Computed values

[r²SCAN] ZrN (Fm-3m), in hydrostatic tension: lowest phonon frequency at 4% mean linear strain (small-supercell wavevectors, translational modes excluded, negative if imaginary) = 2.43 THz, lowest phonon frequency at 6% mean linear strain (small-supercell wavevectors, translational modes excluded, negative if imaginary) = 1.09 THz
[r²SCAN] NiGe (Pnma), MnP-type structure, axes b < a < c, in shear on (101) along [010], other stresses relaxed (remark: the structure may change to another form before the highest stress): frequency of the softest zone-centre optical mode under 19.9% shear strain (negative values denote imaginary modes) = 2.25 THz
[r²SCAN] Mo3Si (Pm-3n), Cr3Si-type structure, in tension along [111], other stresses relaxed: lowest vibrational frequency of a small supercell strained 17.5% in tension (rigid translations removed, imaginary shown as negative) = 1.10 THz